First-principles data

We ran PBEsol ΔSCF on r2SCAN+rVV10 geometries on a surface Si atom (bonded to H and 2 Si, and to C of the adsorbate; 0.1 Å above the adsorbate-free surface's top heavy atom; one of 2 alike) beside reacted 3-hexyne (inserted into a surface Si-Si bond) on Si(100)-(2×1) with two H atoms per dimer, one at each end (surface coverage 0.85 nm⁻²) (remark: other products may be lower) and found that its binding energy Eb of the silicon 2p3/2 level with respect to the vacuum level of the surface without adsorbates (calibrated to one measured line) is 104.29 eV and its Si 2p3/2 binding energy shift relative to the substrate peak is 0.30 eV.